r2SCAN+rVV10 predicts that Ag2AlAsSe4 (space group I-4) has a mean atomic volume of 25.9 Å³ per atom.
r2SCAN meta-GGA gives SnV7 (space group I4/mmm) a mean atomic volume of 14.5 Å³ per atom.